Calculations on Fe3 Ni2 (space group I4/mmm, no. 139) with PBEsol+DMFT yield a max. long-lived d moment (PM state) of 2.135 Bohr magnetons and a largest instantaneous d-shell magnetic moment of 2.516 Bohr magnetons.

With PBEsol+DMFT, we obtain for C3 N1 V1 Zr3 (space group R3m, no. 160) a max. long-lived d moment (PM state) of 0.161 Bohr magnetons, a largest instantaneous d-shell magnetic moment of 1.762 Bohr magnetons and a mass enhancement factor of 1.166.

Calculations on Au1 In1 Ni2 (space group P4/mmm, no. 123) with PBEsol+DMFT yield a max. long-lived d moment (PM state) of 0.083 Bohr magnetons, a largest instantaneous d-shell magnetic moment of 0.968 Bohr magnetons and a mass enhancement factor of 1.489.

Calculations on Co4 Fe3 Ge2 (space group P-3m1, no. 164) with PBEsol+DMFT yield a max. long-lived d moment (PM state) of 2.508 Bohr magnetons and a largest instantaneous d-shell magnetic moment of 2.713 Bohr magnetons.

Calculations on In3 Mn1 Sr1 (space group Pm-3m, no. 221) (+2% uniaxial strain along [001], other dimensions held) with PBEsol+DMFT yield a max. long-lived d moment (PM state) of 3.442 Bohr magnetons and a largest instantaneous d-shell magnetic moment of 3.657 Bohr magnetons.

With PBEsol+DMFT, we obtain for Ag2 Fe1 S4 Tl1 (space group I-4, no. 82) a max. long-lived d moment (PM state) of 3.271 Bohr magnetons and a largest instantaneous d-shell magnetic moment of 3.379 Bohr magnetons.

Calculations on KMnF3 (potassium manganese fluoride) (space group I4/mcm, no. 140) with PBEsol+DMFT (remark: not the ground state) yield a max. long-lived d moment (PM state) of 4.911 Bohr magnetons and a largest instantaneous d-shell magnetic moment of 4.920 Bohr magnetons.

Calculations on S1 Ti2 (space group P63/mmc, no. 194) with PBEsol+DMFT yield a max. long-lived d moment (PM state) of 0.131 Bohr magnetons, a largest instantaneous d-shell magnetic moment of 1.615 Bohr magnetons and a mass enhancement factor of 1.195.

With PBEsol+DMFT, we obtain for L12 FePd3 (at 2.5 GPa) a max. long-lived d moment (PM state) of 2.999 Bohr magnetons and a largest instantaneous d-shell magnetic moment of 3.106 Bohr magnetons.

With PBEsol+DMFT, we obtain for CoSnO3 (space group R-3) a max. long-lived d moment (PM state) of 2.888 Bohr magnetons and a largest instantaneous d-shell magnetic moment of 2.909 Bohr magnetons.

Calculations on Fe6C3N2 (space group R-3m) (at 4 GPa) with PBEsol+DMFT yield a max. long-lived d moment (PM state) of 0.529 Bohr magnetons, a largest instantaneous d-shell magnetic moment of 1.915 Bohr magnetons and a mass enhancement factor of 1.583.

With PBEsol+DMFT, we obtain for Fe1 Ni1 (space group P4/mmm, no. 123) (on the lattice of FePt) a max. long-lived d moment (PM state) of 2.682 Bohr magnetons and a largest instantaneous d-shell magnetic moment of 2.856 Bohr magnetons.

With PBEsol+DMFT, we obtain for B20 RuGe (space group P213) (-0.75% uniaxial strain along [001]) a max. long-lived d moment (PM state) of 0.080 Bohr magnetons and a largest instantaneous d-shell magnetic moment of 1.466 Bohr magnetons.

Calculations on O6 Ru1 Ti2 (space group P312, no. 149) with PBEsol+DMFT yield a max. long-lived d moment (PM state) of 1.579 Bohr magnetons and a largest instantaneous d-shell magnetic moment of 2.013 Bohr magnetons.

With PBEsol+DMFT, we obtain for α-MnMoO4-type CrVO4 (space group C2/m) (at 4.5 GPa) a max. long-lived d moment (PM state) of 2.854 Bohr magnetons and a largest instantaneous d-shell magnetic moment of 3.019 Bohr magnetons.

Calculations on Co3 Fe1 Mn4 (space group P4/mmm, no. 123) with PBEsol+DMFT yield a max. long-lived d moment (PM state) of 3.096 Bohr magnetons and a largest instantaneous d-shell magnetic moment of 3.362 Bohr magnetons.